Q: What does r2SCAN+D3(BJ) give for zirconium tetrachloride (ZrCl₄) in I-42m, no. 121 (4 GPa) (remark: without LO-TO splitting)?
A: The highest Γ-point phonon frequency is 424 cm-1.

Task: estimate the LDA result for GeSi₃ in P-4m2, no. 115 (uniaxial [100] strain of +2.4%, laterally clamped).
Answer: strain energy 6.222 meV per atom and uniaxial tensile stress (negative in compression) 4.054 GPa

Task: estimate the r2SCAN result for YBaCuFeO5 in P4mm (+1% uniaxial strain along [001]) (remark: not the ground state).
Answer: magnetic moment per atom 0.54 Bohr magnetons per atom

Q: What does optB88-vdW give for GaLuZnSe₂STe in P1, no. 1 (remark: doubtful)?
A: The me* is 0.55 m_e.

Q: What does HSE06 give for dititanium nitride (Ti₂N) in P-3m1, no. 164 (applied [11-20]–[1-100] shear of +3.6%)?
A: The minimum optical phonon frequency ω_min at the Γ point (imaginary modes negative) is 187.9 cm-1.

Task: estimate the r2SCAN+rVV10+SOC result for ScSeCl in Pmmn, no. 59.
Answer: me* 1.89 m_e

Q: What does evGW0@r2SCAN give for BeSiSb₂ in I-42d, no. 122?
A: The calculated bandgap energy is 1.02 eV.

Q: What does r2SCAN give for Ga₅P₃Sb₂ in R3m, no. 160 (-0.8% strain applied along the [11-20] axis)?
A: The volume per atom is 23.4 Å3/atom.

Task: estimate the HSE06 result for ZrHfN₂O in I4mm, no. 107 (3 GPa).
Answer: calculated minimum direct band gap 3.234 eV

Task: estimate the r2SCANh result for the barium thallium tantalum oxide Ba₂TlTaO₆ in Fm-3m, no. 225.
Answer: volume per atom 14.9 Å3/atom

Q: What does PBEsol give for Au₄Rb₄Se₂TeS in Imm2, no. 44 (4 GPa) (remark: without LO-TO splitting)?
A: The highest Γ-point phonon frequency is 351 cm-1.

Task: estimate the PBEsol result for strontium metavanadate (SrV₂O₆) in C2/m, no. 12 (under biaxial strain of +2.4% in the (010) plane, other dimensions fixed).
Answer: minimum optical phonon frequency ω_min at the Γ point (imaginary modes negative) 74.71 cm-1, mean high-frequency relative permittivity 4.724 and orientationally averaged refractive index in the long-wavelength limit 2.173

Q: What does SCAN give for the gallium aluminum phosphide GaAl₄P₅ in I-4, no. 82 (under biaxial strain of +1.6% in the (001) plane, other dimensions fixed)?
A: The calculated bandgap energy is 1.86 eV.

Q: What does optB88-vdW give for Mg2La3Ag in P4/mmm?
A: The formation enthalpy is -0.17 eV atom⁻¹.

Q: What does PET-OMAD-S (machine-learned potential) give for Ca₄NPTe in Cmcm, no. 63?
A: The minimum optical phonon frequency ω_min at the Γ point (imaginary modes negative) is -39.29 cm-1.

Task: estimate the PBEsol result for intermetallic Mg₂Pd in I4/mcm, no. 140.
Answer: calculated bandgap energy 0.00 eV

Task: estimate the PBEsol result for intermetallic HfIrRhIn in I-4m2, no. 119.
Answer: C13 169.4 GPa, C33 310.9 GPa, C44 110.3 GPa, direction-averaged ωp 4.890 eV, c-axis Drude plasma frequency 8.023 eV and orientationally averaged ρλ figure of merit 16.62 10⁻¹⁶ Ω m²

Q: What does MACE-MPA-0 (machine-learned potential) give for Ga₅P₃As₂ in Cm, no. 8 (3 GPa)?
A: The volume per atom is 21.1 Å3/atom.

Q: What does LDA give for Hg₃CdS₂Te₂ in R3m, no. 160 (remark: without LO-TO splitting)?
A: The highest Γ-point phonon frequency is 273 cm-1.

Task: estimate the PBEsol result for Ga₃BP₄ in Amm2, no. 38 (remark: without LO-TO splitting).
Answer: highest Γ-point phonon frequency 614 cm-1

Task: estimate the r2SCAN result for Ag₂AsOF₅ in Imm2, no. 44 (remark: without LO-TO splitting).
Answer: highest Γ-point phonon frequency 813 cm-1

Task: estimate the PBEsol result for CdMgSSe in P3m1, no. 156 (8 GPa).
Answer: volume per atom 22.5 Å3/atom

Task: estimate the r2SCAN result for the cesium rubidium selenide Cs₃RbSe₂ in P-4m2, no. 115 (in the Cs₃RbTe₂ lattice).
Answer: calculated bandgap energy 1.79 eV

Q: What does LDA give for Mn₄S₃Se in Cm, no. 8 (in the Cd₄S₃Se lattice)?
A: The highest spin moment of any atom is 4.372 μB.

Q: What does r2SCAN+D3(BJ) give for ScAt₃ in Cmcm, no. 63?
A: The formation enthalpy is -1.39 eV atom⁻¹.

Task: estimate the HSE06 result for intermetallic LuAlSn in P-6m2, no. 187 (remark: doubtful).
Answer: average electron speed at the Fermi level 6.208 10⁵ m/s

Task: estimate the r2SCAN result for the molybdenum silicide Mo₂Si in I4/mcm, no. 140 (applied [100]–[001] shear of +5.4%).
Answer: DOS within ~0.2 eV of EF 0.745 states/eV per atom, strain energy 19.41 meV per atom and shear stress 7.944 GPa

Task: estimate the MACE-MPA-0 (machine-learned potential) result for intermetallic SrCaPt₃Zn in R3m, no. 160.
Answer: GH 38.05 GPa, Young's modulus E in the Hill approximation 100.5 GPa, C11 160.8 GPa, C12 59.18 GPa, C13 60.29 GPa and C33 159.5 GPa

Task: estimate the LDA result for intermetallic Ni₂Al in Cmc2₁, no. 36 (10 GPa).
Answer: volume per atom 10.6 Å3/atom

Task: estimate the PET-OMat-S (machine-learned potential) result for the cadmium mercury zinc selenide CdHgZn₂Se₄ in Amm2, no. 38.
Answer: volume per atom 26.8 Å3/atom

Q: What does PBEsol+DMFT give for manganese aluminum (MnAl) in Pm-3m, no. 221 (biaxial ε∥ = -1%, (111) plane)?
A: The max. long-lived d moment (PM state) is 2.424 μB and the largest instantaneous d-shell moment m_inst is 2.872 μB.

Q: What does HSE06+D3 give for Al₂S₂ClBr in Cm, no. 8 (biaxial ε∥ = +1.2%, (010) plane)?
A: The calculated bandgap energy is 4.46 eV.